| crystal | symmetry | system | method | electronic density of states near the Fermi level (within about 0.4 eV) [states/eV per atom] |
|---|---|---|---|---|
| La2Ni2GeAs | P-6m2 | - | r2SCAN+rVV10 | 0.653 |
| La2Ni3PtGe4 | P-4m2, No. 115 | - | mBEEF | 0.593 |
| Lu4Se3S | Pm-3m, No. 221 | S_Se^{0}, 32-atom supercell | r2SCAN+D4 | 0.442 |
| Sr4Ni4Sn2Si5Ge | Cm | - | HSEsol | 0.339 |
| NbVMo2 | Fm-3m | - | HISS | 0.589 |
| Y8GeAs4S3 | R-3m | Sn substituting for As (site 2 of 2), 1 in 8 | r²SCAN | 0.207 |
| ZrSnS3Se | P1, No. 1 | W_Sn (5-fold site), 1/4 substitution | HISS | 0.075 |
| CaLa2Si2 | P4/mbm, No. 127 | B_i^{0}, 30-atom supercell | HSE06 | 0.310 |